Calculated properties

r²SCAN predicts that the B_Sr–Sr_B double antisite in B1 Cl1 N2 Sr2 [Pnma] (charge: 0) (remark: ends as another defect, in which an exchanged atom lies far from the site that it was given) has a formation energy of a close antisite pair of 5.29 eV.
r2SCAN+rVV10 gives the (010) facet of As2 Ge1 K2 [Ibam] (terminated by K over As) a surface formation energy of 0.3 J/m2.
r²SCAN gives a vacancy–C defect pair (Vac(P)–C(P)) in zinc-blende indium phosphide an Eb for C(P)^- + Vac(P)^3+ → (C(P)–Vac(P))^2+ (isolated defects minus complex) of 0.89 eV and an Eb for C(P)^- + Vac(P)^+ → (C(P)–Vac(P))^0 (isolated defects minus complex) of 0.45 eV.
r²SCAN gives dilute-limit Au incorporation in hexagonal tantalum diboride (remark: it replaces B) an enthalpy of solution at saturation of 3.77 eV, a ΔV on adding the solute of 17.6 Å³ per solute atom and a strongest solute–vacancy binding energy among neighboring sites of 0.53 eV.
r2SCAN with HSE06 band edges predicts that a S-for-F substitution (S(F)) in Au2 Cs1 F7 [C2/c] (4e Wyckoff site, (x, y, z) = (0, 0.68, 0.25)) has a no-phonon line energy for hole trapping by the defect in charge state -1 of 3.22 eV, a relaxation energy for hole capture in charge state -1 of 0.49 eV, a mean phonon energy ħω for hole capture at q = -1 of 38 meV, a Huang–Rhys factor S (lower bound, hole capture, q = -1) of 13.0, a classical hole capture barrier (q = -1) of 3.78 eV and a peak photon energy emitted if hole capture by the -1 charge state is radiative of 2.73 eV.
r²SCAN predicts that the (10-10) surface of Ca2LaCu6 [P6/mmm] (ending in CaCu2 over LaCu2) has a Ca surface-atom displacement along the outward normal, referenced to the slab center of -0.16 Å and a Cu surface-atom displacement along the outward normal, referenced to the slab center of -0.07 Å.
HSE gives a Co-for-Li substitution (Co(Li)) in Li4 Nb1 O12 Ta3 [R3] (on the 3a site, fractional coordinates 0, 0, 0.75) (remark: further charges may be stable) a charge-state transition level (+/0) referenced to the VBM of 4.41 eV and a charge-state transition level (+/0) under the CBM of 0.77 eV.
r²SCAN gives the (110) surface of MgRuO4 [P2/c] (ending in 2 O (out of 3 O) over O (out of 3 O) and O, from the bulk band edges) an ionisation energy of 6.3 eV.